Within DFT-PBEsol, S atom adsorption on the (111) surface of cubic metallic silver (Fm-3m, cubic) (unreconstructed, with the A step (close-packed, with a square microfacet), on the vicinal (557) surface with terraces 14.1 Å wide, one S per 8.6 Å of step) (remark: not checked against measurements; sensitive to the k-mesh) is found to have an E_terrace − E_step (total energies at the most stable site of each kind, positive if the step is preferred) of 0.30 eV, a change in step energy per unit length on moving S from the terrace to the step of -35 meV/Å, a dilute-limit Boltzmann estimate of log10(best step site occupancy/best terrace site occupancy) at 25 °C of 5.0, a dilute-limit Boltzmann estimate of log10(best step site occupancy/best terrace site occupancy) at 200 °C of 3.2 and a dilute-limit Boltzmann estimate of log10(best step site occupancy/best terrace site occupancy) at 400 °C of 2.2.